We ran r²SCAN+rVV10 on the band of the Si-N stretch of NH bonded to Hf and Si (mixed with the bend of NH bonded to Hf and Si; one mode per cell) at the reacting site after the step N-H* + HfCl4 → N-HfCl3* + HCl on amorphous Si3N4 surface terminated with 4.3 NH2 and 4.3 NH groups per nm² (1.2 nm² cell) (remark: not checked against measurements; one small patch, and a learned potential made the glass; the product may have lower forms) and found that its infrared band strength per cell for out-of-plane polarisation is 28 km/mol. When a surface Hf atom (bonded to 6 O, and to O of the adsorbate; 1.9 Å below the adsorbate-free surface's top heavy atom; one of 2 alike) beside the adsorbed product of the step Fe(CO)5 → Fe(CO)4* + CO on surface-hydroxylated m-HfO2(-111) (2.3 OH_t and 2.3 OH_br per nm²) (coverage 0.76 per nm²) is calculated with r²SCAN on r²SCAN+rVV10 geometries (remark: the product may have lower forms; less sure, as electrons probably drifted into a level that the hole pulls down), the atoms-in-molecules (AIM) charge on Hf with the core vacancy present and its charge counted is 2.79 e. We ran RPBE//rev-vdW-DF2 on C2H5-precovered (5.0 nm⁻²), Al-terminated Al3Ti(110) with adsorbed Al(C2H5)3 (1.4 nm² cell) (remark: the same calculation in rev-vdW-DF2 missed its lab check on clean surfaces; it may split as it lands) and found that its ΔE_ads (negative for stable adsorption) is 0.30 eV. We ran r2SCAN meta-GGA on Ta at the coincidence interface of Rh(111) with bcc Ta(110) (substituting on the most open Rh site, one solute atom per 0.75 nm², matched at 6:5 surface cells, rotated by 19.5°, Ta strained by -0.4% and -2.4%) (remark: not checked against measurements; an idealized interface, with no sites tried inside the Ta) and found that its ΔE_seg (bulk Rh substitutional reference, negative = exothermic segregation) is 1.28 eV. When the ligand transfer Cl* + Zn(CH3)2 → CH3* + ZnCl(CH3), which hands CH3 to a top Ni atom (originally bonded to 5 Cl) on (10-14) surface of NiCl2 (1.44 nm² cell) is calculated with RPBE//r²SCAN+rVV10 (remark: r2SCAN+rVV10 missed its lab check on barriers; a lower path may exist; its electronic state is in doubt; no saddle was found; the product has a lower form), the reaction barrier with respect to the adsorbed reactant is 0.02 eV and the overall activation energy with desorption included, taken as the largest climb from any state to a later one is 0.29 eV. We ran DD-PBE0 on HSE06 geometries on Co incorporated on the Zr sublattice in baddeleyite (zirconia) (charge +2, spin 5/2, about C1 symmetry, nucleus: Co with 6 O at 1.73 to 2.18 Å, part of the defect and with the most spin) (remark: transition-metal guests' couplings missed their lab check; a lower, rearranged state exists; the ground state is unsure; the orbital term is left out, and may be large) and found that its A_iso(⁵⁹Co) is -52.4 MHz and its ⁵⁹Co dipolar hyperfine term A_dip (A∥ = A_iso + 2A_dip) is -24.8 MHz. We ran PBEsol (partly with r²SCAN force constants) + T-matrix and Boltzmann transport on Si on O's site in bixbyite In2O3 [Ia-3] (charge +4, Si relaxed off the site, like an interstitial beside a vacancy, no free-carrier scattering, 1e20 defects/cm³, 300 K, relaxation-time approximation) (remark: the same calculation in r2SCAN missed its lab check on dopants that give free carriers; the defect's scattering is probably a little low) and found that its cut-off frequency below which phonon modes account for 50% of the lattice heat conduction is 1.1 THz and its mean free path below which phonons carry 50% of the heat is 83 nm. We ran GGA-PBEsol on random substitution of tungsten by copper in tungsten carbide [No. 187] (2.9 per 100 lattice sites, or 6% of the W sites) and found that its N(EF) is 0.22 states/(eV atom).